Within optB86b-vdW, C2 Nb1 Ta1 in P4/mmm, No. 123 is found to have a cell volume per atom of 11.2 Å3/atom.